Simulation summary

We ran DFT-HSE06 on a Ge dangling bond (backed by two O and one Ge) near the interface of GeO2 on Ge(001) (model 2) (1.1 Å into the amorphous GeO2 from interface 1, total charge 0, reaction: Ge• + H2 → Ge-H + H) (remark: one path at one site in one model; the products have a lower arrangement; not checked against measurements) and found that its reverse barrier is 0.03 eV and its reaction energy (final less initial state) is 1.24 eV.
When a Ga atom (bonded to 4 O; 3.42 Å from the defect) at an O vacancy holding one H (charge -1; as H on metal; the missing O was bonded to 2 In, 1 Ga and 1 Zn; nearest metals In at 1.5 Å, In at 1.8 Å, In at 2.6 Å, In at 2.8 Å and Ga at 3.4 Å) in amorphous In-Ga-Zn oxide (In:Ga:Zn = 2:3:1) is calculated with HSE06 on r2SCAN geometries (remark: such values missed their lab check; a learned potential made the glass; metals trap two of the electrons, and in HSE06 such forms are almost never as stable as charge +1; the sign means little, as η is near 1), the quadrupole coupling C_Q of ⁷¹Ga is -15.2 MHz.